Relaxed structures from a DFT study of a Ge dangling bond (backed by three Ge) near the interface of Al2O3 on Ge(001)

They can include metastable forms and reference structures, such as a clean host or a free molecule. Learned potentials proposed many of the starting structures, and made any amorphous part.

A reaction's end (Al52Ge96H4O90), relaxed in r2SCAN:
242
Lattice="11.3521 0 0 0 11.3521 0 0.9681 0.4424 29.8057" pbc="T T T"
O 8.519 8.751 0.079
Ge 5.018 10.577 0.42
Ge 2.06 1.959 0.523
Ge 4.395 4.233 0.481
Ge 7.479 1.426 0.684
Ge 10.594 4.883 0.73
Ge 1.076 6.544 0.81
Ge 7.459 7.447 0.828
Ge 9.876 9.711 0.873
Ge 3.356 0.324 1.893
Ge 5.976 2.939 1.915
Ge 0.297 3.039 1.917
Ge 3.077 5.744 1.956
Ge 5.829 8.803 1.974
Ge 8.849 5.86 2.1
Ge 0.239 8.476 2.071
Ge 8.775 0.071 2.187
Ge 1.756 10.128 3.218
Ge 4.466 7.261 3.333
Ge 10.284 1.561 3.388
Ge 7.34 4.416 3.368
Ge 4.638 1.601 3.501
Ge 1.759 4.312 3.466
Ge 7.334 10.007 3.538
Ge 10.188 7.236 3.623
Ge 0.364 0.142 4.777
Ge 8.801 2.983 4.783
Ge 5.935 5.861 4.78
Ge 3.084 8.691 4.763
Ge 5.984 0.136 4.91
Ge 3.163 2.952 4.906
Ge 0.316 5.753 4.872
Ge 8.772 8.655 4.972
Ge 1.699 7.252 6.24
Ge 4.519 10.06 6.244
Ge 1.735 1.527 6.288
Ge 7.418 1.572 6.275
Ge 4.56 4.435 6.256
Ge 10.217 4.367 6.257
Ge 7.345 7.208 6.304
Ge 10.253 10.114 6.253
Ge 8.841 0.164 7.692
Ge 0.281 2.959 7.673
Ge 5.977 2.999 7.67
Ge 3.131 5.841 7.666
Ge 8.806 5.79 7.677
Ge 0.275 8.653 7.669
Ge 5.936 8.661 7.681
Ge 3.142 11.461 7.696
Ge 4.563 1.554 9.099
Ge 10.24 1.569 9.125
Ge 1.704 4.402 9.084
Ge 7.409 4.381 9.1
Ge 4.534 7.248 9.096
Ge 10.207 7.227 9.108
Ge 1.702 10.059 9.083
Ge 7.386 10.08 9.089
Ge 6.008 0.168 10.537
Ge 3.092 2.942 10.505
Ge 8.805 2.969 10.536
Ge 5.987 5.83 10.46
Ge 11.648 5.817 10.534
Ge 3.098 8.646 10.496
Ge 8.783 8.652 10.526
Ge 11.673 11.495 10.497
Ge 4.561 4.398 11.814
Ge 10.251 4.352 11.948
Ge 4.51 10.084 11.867
Ge 10.227 10.118 11.881
Ge 1.686 1.525 11.999
Ge 7.436 1.567 12.013
Ge 7.348 7.218 11.95
Ge 1.697 7.274 11.968
Ge 3.174 5.781 13.248
Ge 5.933 3.048 13.303
Ge 8.825 5.784 13.32
Ge 5.868 8.673 13.299
Ge 11.621 8.769 13.347
Ge 3.14 11.436 13.387
Ge 8.948 11.516 13.414
Ge 11.553 2.867 13.454
Ge 1.803 4.315 14.634
Ge 7.352 10.094 14.601
Ge 4.651 1.496 14.719
Ge 4.471 7.211 14.749
Ge 10.192 7.309 14.681
Ge 7.45 4.327 14.772
Ge 1.639 10.158 14.912
Ge 10.124 1.629 15.148
Ge 11.763 5.882 15.825
Ge 6.447 0.496 15.98
Ge 6.259 6.062 15.983
Ge 8.557 8.58 16.025
Ge 3.109 2.793 16.097
Ge 2.772 8.362 16.148
Ge 7.926 2.478 16.372
Ge 0.566 0.44 16.564
O 7.465 7.242 16.67
O 1.491 7.06 16.823
H 11.038 5.189 16.992
O 1.769 1.91 17.083
O 6.374 3.138 17.373
O 9.1 9.503 17.377
H 5.938 11.528 17.374
O 3.579 9.126 17.462
O 3.582 3.55 17.641
O 5.773 5.85 17.713
O 8.701 2.323 18.056
O 11.711 10.997 18.082
O 6.472 9.154 18.192
Al 5.245 4.225 18.391
Al 6.596 7.348 18.54
Al 1.839 3.143 18.567
Al 0.99 6.756 18.587
Al 4.779 9.174 18.684
O 1.683 5.085 18.807
Al 7.045 2.409 18.978
O 11.407 3.054 18.977
Al 8.347 9.369 18.985
O 5.774 1.272 19.216
O 1.271 8.323 19.192
O 10.748 6.204 19.328
O 8.136 7.573 19.386
Al 11.696 9.777 19.381
Al 9.864 2.214 19.532
O 5.055 7.675 19.572
O 6.604 3.952 19.726
O 4.361 4.772 19.824
O 10.06 9.16 19.832
O 4.45 10.391 19.924
Al 11.195 4.574 20.03
O 7.701 10.65 20.045
O 2.489 3.003 20.22
Al 6.018 11.288 20.217
O 8.102 1.883 20.347
Al 2.705 4.92 20.331
Al 9.782 7.431 20.325
O 10.257 0.689 20.55
O 9.763 3.733 20.679
O 1.353 10.694 20.694
Al 5.619 4.42 21.133
O 2.953 6.569 21.083
Al 3.091 10.471 21.087
O 1.056 4.96 21.282
Al 4.523 7.492 21.263
Al 8.539 11.658 21.349
Al 8.403 3.113 21.607
Al 11.611 0.435 21.651
O 5.649 6.119 21.697
O 11.164 7.375 21.719
O 8.771 6.967 21.813
Al 2.717 2.384 21.869
Al 1.393 6.609 21.926
O 3.443 0.647 22.017
O 3.507 8.985 22.002
O 6.26 11.519 21.992
O 4.564 3.292 22.06
O 6.24 8.507 22.109
O 0.959 1.891 22.321
O 7.258 4.205 22.34
Al 7.069 6.972 22.281
O 8.812 1.664 22.574
O 8.495 10.331 22.677
Al 4.902 0.596 23.063
Al 10.033 7.095 23.054
Al 6.756 9.861 23.112
O 11.262 10.882 23.154
O 2.57 3.245 23.494
O 1.716 6.698 23.59
Al 4.292 3.454 23.81
Al 3.847 9.06 23.758
O 5.105 10.371 23.868
Al 0.891 2.686 24.049
O 7.391 6.432 23.952
Al 9.751 10.241 23.975
Al 7.109 4.576 24.101
O 10.379 5.776 24.229
O 9.996 8.446 24.179
O 4.824 1.824 24.316
Al 8.859 1.826 24.287
O 10.288 2.886 24.432
O 4.435 7.592 24.384
O 5.302 4.766 24.523
O 7.368 2.752 24.58
O 2.58 10.008 24.638
Al 1.039 10.904 24.557
Al 12.127 5.914 24.724
O 7.135 9.112 24.838
O 9.018 11.56 25.001
O 1.313 1.225 25.051
O 0.871 4.23 25.184
Al 9.931 4.393 25.395
Al 4.9 6.334 25.435
Al 7.643 7.459 25.373
O 11.211 10.059 25.586
O 8.152 4.707 25.677
Al 10.717 8.247 25.943
Al 5.167 1.464 26.059
O 12.015 6.968 26.144
O 6.571 11.724 26.187
Al 7.298 3.235 26.337
Al 6.416 9.966 26.275
O 9.044 7.629 26.414
Al 3.238 10.134 26.364
O 3.717 0.568 26.457
O 6.339 6.875 26.47
O 2.762 3.084 26.658
O 3.768 5.869 26.715
Al 8.387 11.67 26.742
Al 2.118 1.429 26.756
O 5.647 2.977 26.825
O 8.501 2.14 26.931
Al 0.91 3.828 26.96
O 2.752 8.497 26.965
O 4.873 9.589 26.959
O 10.448 4.047 27.052
O 1.69 10.961 27.228
Al 2.143 6.822 27.27
O 7.91 9.951 27.33
Al 11.26 10.564 27.439
O 11.934 2.156 27.491
Al 3.468 4.336 27.609
O 9.979 11.734 27.584
O 10.712 8.896 27.66
Al 10.137 2.267 27.771
O 1.777 5.076 27.868
Al 8.98 8.657 27.949
Al 6.396 6.816 28.278
Al 3.883 8.606 28.432
O 6.24 5.18 28.874
O 8.003 7.447 28.902
H 5.54 10.537 28.872
O 2.609 1.353 28.995
O 2.554 7.313 28.973
Al 2.133 11.032 28.997
O 5.252 7.784 29.071
H 10.977 5.051 29.165
O 11.768 10.788 29.307
O 9.617 2.597 29.439
O 3.955 3.768 29.366
O 3.296 9.91 29.456
O 7.322 0.746 29.665

A reaction's end (Al52Ge96H4O90), relaxed in r2SCAN:
242
Lattice="11.3521 0 0 0 11.3521 0 0.9681 0.4424 29.8057" pbc="T T T"
O 8.524 8.765 0.091
Ge 10.422 4.771 0.315
Ge 2.365 1.835 0.368
Ge 5.057 10.527 0.429
Ge 4.433 4.278 0.491
Ge 7.479 1.428 0.694
Ge 0.966 6.427 0.762
Ge 7.494 7.428 0.843
Ge 9.896 9.711 0.878
H 0.965 2.422 1.021
Ge 5.992 2.96 1.924
Ge 3.038 5.777 1.915
Ge 3.412 0.231 1.963
Ge 8.912 5.796 2.039
Ge 0.249 8.428 2.031
Ge 5.858 8.776 1.992
Ge 11.33 3.35 2.132
Ge 8.774 0.07 2.19
Ge 1.69 10.104 3.228
Ge 4.442 7.259 3.328
Ge 10.222 1.572 3.447
Ge 7.344 4.456 3.367
Ge 4.648 1.632 3.51
Ge 1.78 4.345 3.487
Ge 7.331 10.017 3.549
Ge 10.167 7.229 3.592
Ge 0.342 0.157 4.795
Ge 8.748 3.005 4.823
Ge 5.919 5.874 4.781
Ge 3.067 8.698 4.764
Ge 5.975 0.144 4.92
Ge 3.155 2.955 4.921
Ge 0.302 5.78 4.876
Ge 8.768 8.653 4.963
Ge 4.505 10.065 6.246
Ge 1.724 1.532 6.3
Ge 7.387 1.581 6.306
Ge 4.553 4.444 6.265
Ge 10.207 4.381 6.261
Ge 7.335 7.217 6.304
Ge 1.683 7.267 6.253
Ge 10.235 10.115 6.26
Ge 8.826 0.169 7.701
Ge 0.269 2.97 7.677
Ge 5.955 3.009 7.693
Ge 3.117 5.848 7.67
Ge 8.796 5.801 7.681
Ge 0.261 8.665 7.682
Ge 5.927 8.667 7.682
Ge 3.131 11.465 7.703
Ge 4.544 1.559 9.113
Ge 10.23 1.576 9.129
Ge 1.692 4.41 9.091
Ge 7.402 4.39 9.107
Ge 10.195 7.234 9.117
Ge 4.524 7.253 9.098
Ge 1.692 10.066 9.092
Ge 7.372 10.086 9.095
Ge 5.997 0.174 10.544
Ge 3.075 2.948 10.514
Ge 8.797 2.975 10.54
Ge 5.978 5.837 10.464
Ge 11.637 5.824 10.541
Ge 3.089 8.651 10.5
Ge 8.77 8.658 10.532
Ge 11.662 11.502 10.502
Ge 4.551 4.403 11.816
Ge 4.5 10.088 11.872
Ge 10.217 10.123 11.885
Ge 1.673 1.531 12.007
Ge 7.428 1.571 12.016
Ge 10.243 4.357 11.953
Ge 7.337 7.223 11.956
Ge 1.689 7.279 11.972
Ge 5.925 3.052 13.303
Ge 3.166 5.785 13.251
Ge 8.816 5.789 13.322
Ge 5.858 8.678 13.303
Ge 11.614 8.774 13.349
Ge 3.131 11.441 13.39
Ge 8.94 11.521 13.417
Ge 11.542 2.874 13.46
Ge 1.796 4.32 14.636
Ge 7.345 10.096 14.604
Ge 4.645 1.499 14.719
Ge 10.186 7.312 14.681
Ge 7.443 4.329 14.771
Ge 4.465 7.214 14.751
Ge 1.633 10.161 14.915
Ge 10.117 1.631 15.151
Ge 11.756 5.886 15.827
Ge 6.442 0.501 15.979
Ge 6.254 6.065 15.981
Ge 8.553 8.582 16.025
Ge 3.104 2.797 16.095
Ge 2.767 8.365 16.149
Ge 7.927 2.479 16.368
Ge 0.562 0.443 16.563
O 7.464 7.241 16.669
O 1.486 7.063 16.823
H 11.031 5.194 16.995
O 1.765 1.912 17.081
O 6.372 3.142 17.371
O 9.102 9.502 17.376
H 5.93 11.534 17.372
O 3.576 9.131 17.461
O 3.579 3.552 17.638
O 5.77 5.852 17.711
O 8.7 2.327 18.052
O 11.707 10.999 18.081
O 6.474 9.154 18.187
Al 5.244 4.226 18.387
Al 6.597 7.348 18.537
Al 1.836 3.144 18.563
Al 0.989 6.756 18.587
Al 4.781 9.176 18.679
O 1.682 5.085 18.805
Al 7.045 2.413 18.974
O 11.406 3.054 18.974
Al 8.348 9.368 18.983
O 5.772 1.279 19.215
O 1.271 8.324 19.191
O 10.748 6.205 19.328
O 8.136 7.573 19.385
Al 11.695 9.777 19.378
Al 9.862 2.215 19.53
O 5.055 7.677 19.567
O 6.607 3.956 19.725
O 4.362 4.775 19.819
O 10.06 9.159 19.832
O 4.453 10.395 19.916
Al 11.195 4.574 20.028
O 7.702 10.652 20.04
O 2.489 3.002 20.215
Al 6.019 11.291 20.21
O 8.102 1.884 20.341
Al 2.705 4.918 20.328
Al 9.781 7.43 20.325
O 10.256 0.69 20.548
O 9.763 3.734 20.676
O 1.353 10.694 20.689
Al 5.619 4.424 21.128
O 2.952 6.566 21.081
Al 3.092 10.473 21.076
O 1.056 4.956 21.28
Al 4.521 7.49 21.255
Al 8.537 11.659 21.346
Al 11.611 0.432 21.648
Al 8.4 3.116 21.6
O 5.65 6.122 21.694
O 11.166 7.372 21.721
O 8.772 6.963 21.812
Al 2.717 2.383 21.863
Al 1.394 6.604 21.927
O 3.446 0.648 22.008
O 3.51 8.985 21.988
O 6.265 11.522 21.984
O 4.561 3.298 22.051
O 6.246 8.51 22.107
O 0.959 1.887 22.317
O 7.259 4.205 22.341
Al 7.07 6.973 22.281
O 8.806 1.666 22.569
O 8.498 10.333 22.676
Al 4.906 0.598 23.051
Al 10.033 7.091 23.054
Al 6.76 9.864 23.11
O 11.263 10.876 23.15
O 2.572 3.24 23.49
O 1.72 6.689 23.59
Al 3.852 9.061 23.741
Al 4.294 3.459 23.799
O 5.106 10.374 23.858
Al 0.893 2.679 24.043
O 7.394 6.435 23.954
Al 9.752 10.239 23.976
Al 7.115 4.576 24.101
O 10.379 5.771 24.23
O 9.99 8.441 24.181
O 4.835 1.83 24.298
Al 8.859 1.825 24.279
O 10.289 2.88 24.426
O 4.446 7.596 24.368
O 5.308 4.767 24.516
O 7.371 2.751 24.586
O 2.579 9.991 24.627
Al 1.042 10.893 24.551
Al 12.127 5.909 24.724
O 7.14 9.119 24.84
O 1.308 1.215 25.048
O 9.019 11.563 24.999
O 0.871 4.222 25.179
Al 9.935 4.384 25.394
Al 4.917 6.343 25.42
Al 7.654 7.468 25.372
O 11.206 10.055 25.579
O 8.157 4.705 25.68
Al 10.719 8.245 25.947
Al 5.168 1.463 26.036
O 12.017 6.964 26.144
O 6.574 11.73 26.183
Al 7.296 3.237 26.342
Al 6.423 9.97 26.279
Al 3.255 10.113 26.348
O 3.724 0.547 26.412
O 9.048 7.639 26.423
O 6.349 6.881 26.466
O 2.776 3.064 26.623
Al 2.134 1.409 26.743
O 3.783 5.865 26.691
Al 8.39 11.678 26.739
O 5.632 2.983 26.815
O 8.493 2.143 26.951
Al 0.919 3.809 26.954
O 10.459 4.022 27.046
O 2.769 8.482 26.958
O 4.885 9.586 26.966
O 1.697 10.936 27.212
Al 2.153 6.81 27.26
O 7.916 9.964 27.335
Al 11.264 10.569 27.43
O 11.959 2.141 27.51
Al 3.504 4.319 27.549
O 9.986 11.74 27.572
O 10.72 8.904 27.665
Al 10.146 2.265 27.775
O 1.804 5.054 27.84
Al 8.988 8.672 27.961
Al 6.415 6.826 28.275
Al 3.87 8.577 28.449
O 2.714 1.297 28.892
O 6.291 5.189 28.881
O 8.008 7.469 28.909
H 5.525 10.535 28.883
O 2.546 7.291 28.965
Al 2.141 10.996 28.973
O 5.25 7.765 29.073
O 4.017 3.76 29.313
O 11.777 10.818 29.307
O 9.621 2.587 29.445
O 3.296 9.887 29.469
O 7.303 0.761 29.677

A reaction's end (Al52Ge96H4O90), relaxed in r2SCAN:
242
Lattice="11.3521 0 0 0 11.3521 0 0.9681 0.4424 29.8057" pbc="T T T"
Ge 10.968 4.809 0.039
O 8.49 8.672 0.061
Ge 5.044 10.541 0.421
Ge 2.07 1.837 0.532
Ge 4.339 4.209 0.491
Ge 7.468 1.431 0.694
Ge 1.11 6.617 0.786
Ge 7.511 7.296 0.852
Ge 9.825 9.671 0.863
Ge 0.264 3.051 1.709
Ge 3.359 0.243 1.902
Ge 6.012 2.996 1.915
Ge 5.868 8.735 1.916
Ge 3.045 5.742 1.979
Ge 9.013 5.663 1.959
Ge 0.171 8.459 2.101
Ge 8.742 0.046 2.178
Ge 1.73 10.105 3.215
Ge 10.27 1.595 3.294
Ge 4.463 7.268 3.319
Ge 1.667 4.284 3.391
Ge 7.367 4.492 3.353
Ge 4.61 1.622 3.452
Ge 7.297 9.984 3.521
Ge 10.094 7.168 3.58
Ge 0.333 0.164 4.726
Ge 8.776 2.987 4.737
Ge 3.109 2.955 4.849
Ge 0.271 5.749 4.837
Ge 5.911 5.862 4.771
Ge 3.056 8.675 4.752
Ge 5.955 0.15 4.872
Ge 8.749 8.647 4.949
Ge 7.405 1.569 6.239
Ge 10.196 4.35 6.232
Ge 4.517 4.432 6.22
Ge 1.672 7.229 6.214
Ge 4.498 10.062 6.215
Ge 10.229 10.12 6.213
Ge 1.711 1.523 6.256
Ge 7.323 7.207 6.292
Ge 5.95 2.994 7.629
Ge 0.254 8.652 7.633
Ge 8.82 0.161 7.667
Ge 0.263 2.953 7.653
Ge 3.103 5.832 7.65
Ge 8.788 5.78 7.654
Ge 5.917 8.665 7.662
Ge 3.12 11.458 7.67
Ge 4.545 1.552 9.074
Ge 10.219 1.563 9.105
Ge 1.683 4.397 9.072
Ge 7.382 4.375 9.073
Ge 4.513 7.246 9.074
Ge 10.189 7.225 9.083
Ge 1.681 10.053 9.058
Ge 7.369 10.08 9.072
Ge 5.97 5.829 10.439
Ge 5.99 0.168 10.52
Ge 3.077 2.938 10.489
Ge 8.785 2.967 10.515
Ge 11.629 5.817 10.519
Ge 3.08 8.645 10.478
Ge 8.767 8.648 10.508
Ge 11.655 11.49 10.479
Ge 4.547 4.396 11.799
Ge 10.232 4.35 11.933
Ge 7.334 7.213 11.934
Ge 4.495 10.081 11.854
Ge 10.214 10.111 11.868
Ge 1.671 1.52 11.984
Ge 7.421 1.565 11.998
Ge 1.683 7.273 11.954
Ge 3.162 5.779 13.237
Ge 5.924 3.05 13.291
Ge 8.81 5.782 13.311
Ge 5.858 8.671 13.287
Ge 11.611 8.768 13.34
Ge 11.54 2.868 13.441
Ge 3.128 11.435 13.377
Ge 8.935 11.512 13.4
Ge 1.79 4.316 14.627
Ge 7.343 10.091 14.596
Ge 4.642 1.498 14.707
Ge 4.465 7.206 14.739
Ge 10.18 7.307 14.673
Ge 7.442 4.323 14.768
Ge 1.634 10.155 14.91
Ge 10.118 1.619 15.137
Ge 11.755 5.885 15.823
Ge 6.44 0.5 15.968
Ge 6.254 6.062 15.982
Ge 8.554 8.581 16.024
Ge 3.102 2.796 16.09
Ge 2.775 8.361 16.144
Ge 7.941 2.469 16.365
Ge 0.563 0.436 16.566
O 7.457 7.246 16.677
O 1.487 7.062 16.823
H 11.034 5.195 16.996
O 1.767 1.909 17.083
O 6.383 3.136 17.384
O 9.108 9.489 17.384
H 5.924 11.518 17.356
O 3.59 9.112 17.463
O 3.584 3.544 17.639
O 5.776 5.847 17.717
O 8.711 2.316 18.057
O 11.713 11.004 18.095
O 6.485 9.158 18.21
Al 5.254 4.219 18.384
Al 6.609 7.345 18.539
Al 1.846 3.135 18.564
Al 0.998 6.759 18.586
Al 4.786 9.171 18.687
O 1.69 5.084 18.808
Al 7.058 2.405 18.977
O 11.417 3.049 18.984
Al 8.358 9.363 18.993
O 5.787 1.27 19.228
O 1.28 8.325 19.199
O 10.76 6.206 19.339
O 8.143 7.567 19.402
Al 11.704 9.778 19.389
Al 9.873 2.21 19.536
O 5.067 7.673 19.58
O 6.626 3.95 19.74
O 4.373 4.767 19.821
O 10.072 9.156 19.845
O 4.46 10.387 19.93
Al 11.206 4.572 20.03
O 7.722 10.644 20.062
O 2.496 2.997 20.223
Al 6.036 11.278 20.214
O 8.117 1.877 20.349
Al 2.714 4.916 20.324
Al 9.795 7.428 20.337
O 10.272 0.695 20.578
O 9.769 3.737 20.679
O 1.359 10.695 20.712
Al 5.627 4.426 21.126
O 2.965 6.563 21.084
Al 3.099 10.471 21.089
O 1.07 4.948 21.283
Al 4.529 7.489 21.266
Al 8.553 11.661 21.363
Al 8.403 3.121 21.597
Al 11.627 0.44 21.679
O 5.662 6.12 21.707
O 11.186 7.367 21.74
O 8.794 6.959 21.83
Al 2.712 2.386 21.876
Al 1.409 6.59 21.936
O 3.452 0.652 22.017
O 3.521 8.988 22.011
O 6.277 11.516 21.993
O 4.575 3.295 22.052
O 6.261 8.509 22.13
Al 7.087 6.974 22.284
O 0.977 1.891 22.363
O 7.264 4.196 22.366
O 8.806 1.682 22.585
O 8.516 10.345 22.709
Al 4.914 0.598 23.046
Al 10.056 7.086 23.074
Al 6.774 9.869 23.126
O 11.282 10.912 23.198
O 2.591 3.249 23.514
O 1.755 6.651 23.595
Al 4.31 3.465 23.786
Al 3.851 9.075 23.768
O 5.116 10.386 23.876
O 7.409 6.428 23.957
Al 9.779 10.248 24.012
Al 0.926 2.69 24.108
Al 7.119 4.589 24.114
O 10.013 8.443 24.194
O 4.847 1.833 24.305
Al 8.88 1.831 24.291
O 10.416 5.765 24.258
O 4.416 7.596 24.396
O 10.308 2.894 24.455
O 5.306 4.758 24.549
O 7.369 2.74 24.625
Al 1.057 10.949 24.612
O 2.59 10.029 24.655
Al 0.816 5.905 24.755
O 7.136 9.119 24.86
O 9.024 11.577 25.03
O 1.346 1.262 25.143
O 0.94 4.23 25.261
Al 9.959 4.394 25.425
Al 4.836 6.331 25.449
Al 7.631 7.459 25.377
O 11.21 10.067 25.598
O 8.161 4.705 25.701
Al 5.176 1.421 26.016
Al 10.725 8.229 25.954
O 12.059 6.982 26.148
O 6.588 0.389 26.22
Al 6.443 9.971 26.306
Al 7.329 3.237 26.35
O 6.306 6.856 26.448
O 9.036 7.611 26.417
Al 3.238 10.129 26.379
O 3.729 0.59 26.477
O 3.731 5.725 26.73
O 5.592 3.02 26.818
Al 8.412 11.674 26.781
Al 2.174 1.465 26.923
O 2.822 3.171 26.905
O 8.467 2.142 27.023
O 2.815 8.455 26.956
O 4.887 9.619 26.963
Al 0.996 3.852 27.051
O 10.465 4.008 27.06
O 1.708 10.922 27.244
Al 2.196 6.784 27.314
O 7.932 9.943 27.356
Al 11.266 10.547 27.448
Al 4.213 4.083 27.539
O 11.975 2.186 27.589
O 10.016 11.756 27.58
O 10.705 8.88 27.66
Al 10.164 2.281 27.805
Al 8.976 8.606 27.985
O 1.453 5.225 28.095
Al 6.378 6.784 28.247
Al 3.955 8.605 28.429
O 5.814 5.118 28.618
O 8.014 7.305 28.892
H 5.528 10.579 28.861
O 2.646 1.256 28.958
O 2.731 7.281 28.975
Al 2.128 10.947 29.021
O 5.366 7.855 29.068
H 10.559 5.108 29.224
O 11.758 10.74 29.309
O 4.056 3.574 29.421
O 9.632 2.595 29.467
O 3.313 9.858 29.481
O 7.292 0.782 29.651
